| Crystal | Space group | System | Theory | Result |
|---|---|---|---|---|
| Pb3CdSe2Te2 | No. 166 | - | PBEsol | volume 29.1 Å³/atom |
| MnAg2 | No. 12 | (010)-plane biaxial strain: +1.5% | mBEEF | density of states within about 0.2 eV of the Fermi level 0.407 states/eV per atom; largest spin moment on one atom 4.205 μB |
| Fe9Mo3Co2 | No. 38 | under an applied pressure of 15 GPa | PET-OMat-S (machine-learned potential) | volume 11.3 Å³/atom |
| CsK2MnO4 | No. 121 | - | mBJ | magnetic moment 0.25 μB/atom |
| Zr4GaSnC2 | No. 187 | - | SevenNet-l3i5 (machine-learned potential) | formation energy -0.78 eV/atom |
| Na2VS2F | No. 12 | - | PBEsol | volume 15.6 Å³/atom |
| HfPd4Ga3 | No. 166 | - | PBEsol+SOC | density of states within about 0.2 eV of the Fermi level 0.509 states/eV per atom |
| Pt5PbP | No. 123 | - | WC | density of states within about 0.2 eV of the Fermi level 0.350 states/eV per atom |